{"compound": "reaction of H2O2 with ScCl2(H2O)–OSc(OH)2(H2O) (model compound for Sc2O3) in water that cleaves the Sc–O linkage but not the reagent's O–O bond", "system": "pathway with the entering group first bound to the metal, at 1 M etchant with 3 more explicit waters", "method": "ωB97M-V/SMD//B3LYP-D4", "remark": "this method missed its lab check; includes the metal's uptake of water; the metal may hold too few waters; forms with a further bridge, which can be much lower, were left out", "G(reactant complex) − G(separated reactants) at 25 °C [kJ/mol]": -80.3, "G(first intermediate) − G(separated reactants) at 25 °C (intermediate with the bond intact and a new non-water group on the metal) [kJ/mol]": -105.3, "G(INT2) − G(separated reactants) at 25 °C (bond intact, new non-aqua ligand on the metal) [kJ/mol]": -119.7, "Gibbs energy of the third transition state relative to the separated reactants (Sc-O forms, Sc-O breaks and H transfer, 25 °C) [kJ/mol]": -65.8, "Gibbs free energy of the product complex relative to the separated reactants at 25 °C [kJ/mol]": -92.4}
{"compound": "aqueous-phase Si–N bond breaking by H3PO4 in silicon nitride modeled by the SiF3-NHSiH3 cluster", "system": "1 explicit waters beyond the reactants, c(etchant) = 1 mol/L, associative", "method": "r2SCAN-D4/SMD//B3LYP-D4", "remark": "this method missed its lab check", "G(reactant complex) − G(separated reactants) at 25 °C [kJ/mol]": 18.4, "relative Gibbs energy of TS1 (Si-O formation, 25 °C, separated reactants taken as zero) [kJ/mol]": 25.8, "G(first intermediate, adduct) − G(separated reactants) at 25 °C [kJ/mol]": 5.0, "TS2 free energy referenced to the free reactants (H-transfer step, T = 25 °C) [kJ/mol]": 11.6, "relative free energy at 25 °C of the adduct formed as the second intermediate, with the sum of the isolated reactants set to zero [kJ/mol]": -13.6, "G(TS3, Si-O forming) − G(separated reactants) at 25 °C [kJ/mol]": 0.1}
{"compound": "H3PO4-promoted Si–O hydrolysis in water of Si(CH3)F2-OSiH3 (a cluster model of low-k organosilicate glass)", "system": "3 additional explicit H₂O, etchant at 1 mol L⁻¹, associative reaction path", "method": "LC-ωPBE-D3(BJ)/SMD//B3LYP-D4", "remark": "this method missed its lab check", "G(reactant complex) − G(separated reactants) at 25 °C [kJ/mol]": 22.4, "relative Gibbs energy of TS1 (Si-O formation, 25 °C, separated reactants taken as zero) [kJ/mol]": 58.4, "G(first intermediate, adduct) − G(separated reactants) at 25 °C [kJ/mol]": 48.4, "relative free energy at 25 °C of the adduct formed as the second intermediate, with the sum of the isolated reactants set to zero [kJ/mol]": 54.0, "TS3 free energy vs. free reactants (H transfer with Si-O bond rupture, 25 °C) [kJ/mol]": 54.5, "Gibbs free energy of the product complex relative to the separated reactants at 25 °C [kJ/mol]": 35.4}
{"compound": "the aqueous cleavage of the Si-O bond of Si(CH3)(OH)2-OH (a cluster model of a low-k organosilicate) by water", "system": "3 further explicit waters, in pure water, associative path", "method": "ωB97M-V/C-PCM//B3LYP-D4", "remark": "this method missed its lab check", "G(reactant complex) − G(separated reactants) at 25 °C [kJ/mol]": 11.0, "ΔG of the adduct intermediate with respect to the separate reactants at 25 °C [kJ/mol]": 120.3, "Gibbs free energy of the product complex relative to the separated reactants at 25 °C [kJ/mol]": 10.8}